Computed values

compound  case  functional  remark  adsorption energy (negative if bound) [eV]
HfCl4 adsorbed on α-quartz SiO2(10-10) with 7.6 vicinal silanols per nm²  molecularly adsorbed at 0.76 per nm²  CCSD(T)-corrected RPA+rSE//r2SCAN+rVV10  not checked against measurements  -0.95
CF2 adsorbed on amorphous HfO2 with 6.7 OH per nm²  coverage 0.84 per nm², intact  RPA@PBEsol//r2SCAN+rVV10  not checked against measurements; partly dissociated, with a bond stretched by over 18%; one small patch, and a learned potential made the glass; at best metastable, as a reacted form is lower in r2SCAN+rVV10; a bond of the surface opens  -1.27
SiH2I2 on the bare p(2×2)-reconstructed Si(100) surface with buckled dimers  molecularly adsorbed at 0.85 per nm²  HSE06-D3//r2SCAN+rVV10  the same calculation in r2SCAN+rVV10 missed its lab check; at best metastable, as a reacted form is lower in r2SCAN+rVV10  -1.13